Task: estimate the HSE06 result for a neutral H vacancy in BaMgAsH [P4/nmm] (32-atom cell).
Answer: calculated widest gap near the Fermi level 1.430 eV, calculated gap between filled and empty levels 0.319 eV, net spin moment of the cell 1 μB and largest spin moment on one atom 0.029 μB

Task: estimate the HISS result for the (11-20) surface of Al4PAs3 [P3m1] (9.9 Å film) (remark: doubtful: it includes the strain energy of another functional's geometry).
Answer: surface energy 0.84 J/m2

Q: What does WC give for the (1 1 0) face of La₂AgCu [Pmc2₁] (3.7 Å film) (remark: doubtful: it includes the strain energy of another functional's geometry)?
A: The surface energy is 1.34 J/m2.

Task: estimate the LDA result for RhPtAl2 [P4/mmm].
Answer: volume 13.5 Å³/atom

Task: estimate the LDA result for a 2D sheet of Ta₂CSb₂ [R3̄m] (1 layer) (remark: doubtful: it includes the strain energy of another functional's geometry).
Answer: formation energy -0.32 eV/atom

Task: estimate the GGA-PBEsol result for Zr2VFe3 [P63/mmc].
Answer: lowest optical phonon at the zone centre (negative if imaginary) 81.11 cm⁻¹

Task: estimate the HSE06 result for the (110) surface of HfTi2AlN [Cmcm] (8.9 Å film) (remark: doubtful: it includes the strain energy of another functional's geometry).
Answer: surface energy 2.46 J/m2

Q: What does HSE12s give for CoRuNi₄Cu₆ [Cm]?
A: The density of states within about 0.4 eV of the Fermi level is 0.274 states/eV per atom, the spin polarisation near the Fermi level is -26.16 % and the largest spin moment on one atom is 2.513 μB.

Task: estimate the SCAN result for Fe₈RuSi₁₅ [I4mm].
Answer: density of states within about 0.4 eV of the Fermi level 0.345 states/eV per atom

Task: estimate the GGA-PBEsol result for Sc3AlSe4Te2 [C2].
Answer: bulk modulus 45 GPa

Q: What does HSE06 give for ScCoH₃ [Cmcm]?
A: The density of states within about 0.4 eV of the Fermi level is 0.101 states/eV per atom.

Q: What does optB86b-vdW give for a neutral Te vacancy (6-fold site) in a sheet of Bi2Sb2S3Te3 (20-atom cell)?
A: The electron affinity is 4.79 eV.